Computed values

compound, space group, functional, density ρ [g/cc]
tetragonal Fe3Ba5F19, I4/m, r2SCAN+U, 4.76